First-principles data

Cu₃NbPdS₄ in I222; r2SCAN+rVV10; magnetic moment: 0.00 μB per atom